Simulation summary

* the gas-phase dissociative ionization e⁻ + SiMe(OMe)3 → Si(OMe)3⁺ + CH3 + 2 e⁻: PBE0-D3(BJ)//ωB97X-D3(BJ) (remark: not checked against measurements) thermochemical threshold at 0 K 10.16 eV
* FeOCl⁺ formation from gas-phase FeOCl₂ (e⁻ + FeOCl₂ → FeOCl⁺ + Cl + 2e⁻): r²SCAN-D4//ωB97X-D3(BJ) (remark: not checked against measurements) thermochemical threshold at 0 K 12.82 eV
* gas-phase EI fragmentation pathway Sb(NH₂)₂ + e⁻ → [Sb(NH₂)]⁺ + NH₂ + 2e⁻: r²SCAN-D4//ωB97X-D3(BJ) (remark: not checked against measurements) thermochemical threshold at 0 K 9.89 eV
* the gas-phase dissociative ionization e⁻ + Sb(vinyl)3 → Sb(vinyl)2⁺ + C2H3 + 2 e⁻: r²SCAN-D4//ωB97X-D3(BJ) (remark: not checked against measurements) thermochemical threshold at 0 K 9.67 eV
* dissociative (e,2e) reaction of gas-phase HfCl(NH₂)₂ leading to neutral Hf(NH₂)₂ and the Cl⁺ ion: CCSD(T)//ωB97X-D3(BJ) (remark: not checked against measurements; the spin-orbit correction may lower a closed shell slightly too much) thermochemical threshold at 0 K 17.96 eV
* the gas-phase dissociative electron attachment e⁻ + MoF2Cl → MoF2⁻ + Cl: r²SCAN-D4//ωB97X-D3(BJ) (remark: not checked against measurements; a ground state's spin is unsure) thermochemical threshold at 0 K 2.88 eV
* ion-pair process e⁻ + MnBr(CO) → [MnBr]⁻ + [CO]⁺ + e⁻ (gas phase): ωB97M-V//ωB97X-D3(BJ) (remark: not checked against measurements) thermochemical threshold at 0 K 13.21 eV
* gas-phase dissociative electron attachment e⁻ + Ir(NMe2) → Ir + NMe2⁻: CCSD(T)//ωB97X-D3(BJ) (remark: not checked against measurements) thermochemical threshold at 0 K 2.38 eV
* gas-phase dissociative electron attachment e⁻ + MgCpH → MgH + Cp⁻: CCSD(T)//ωB97X-D3(BJ) (remark: not checked against measurements) thermochemical threshold at 0 K 1.93 eV
* gas-phase dissociative electron attachment e⁻ + NiCl2(NHMe2) → NiCl(NHMe2) + Cl⁻: ωB97M-V//ωB97X-D3(BJ) (remark: not checked against measurements) thermochemical threshold at 0 K -0.22 eV
* gas-phase dissociative ionization e⁻ + W(vinyl)Cl5 → W(vinyl)Cl4 + Cl⁺ + 2 e⁻: ωB97M-V//ωB97X-D3(BJ) (remark: not checked against measurements) thermochemical threshold at 0 K 14.69 eV
* gas-phase dissociative ionization e⁻ + GaF3(NHMe2) → GaF2(NHMe2) + F⁺ + 2 e⁻: PBE0-D3(BJ)//ωB97X-D3(BJ) (remark: not checked against measurements) thermochemical threshold at 0 K 22.95 eV
* gas-phase ion-pair formation e⁻ + SiH3(NEtMe) → SiH3⁻ + NEtMe⁺ (rearranged) + e⁻: B2GP-PLYP-D3(BJ)//ωB97X-D3(BJ) (remark: not checked against measurements) thermochemical threshold at 0 K 7.69 eV
* gas-phase ion-pair formation e⁻ + RhCp(CO)(SMe2) → Rh(CO)(SMe2)⁺ + Cp⁻ + e⁻: r²SCAN-D4//ωB97X-D3(BJ) (remark: not checked against measurements; a ground state's spin is unsure) thermochemical threshold at 0 K 8.40 eV
* reaction ScF₃(g) + e⁻ → ScF₂⁻(g) + F(g): PBE0-D3(BJ)//ωB97X-D3(BJ) (remark: not checked against measurements) thermochemical threshold at 0 K 5.61 eV
* gas-phase reaction e + AsO → O⁺ + As + 2e: r²SCAN-D4//ωB97X-D3(BJ) (remark: not checked against measurements) thermochemical threshold at 0 K 18.65 eV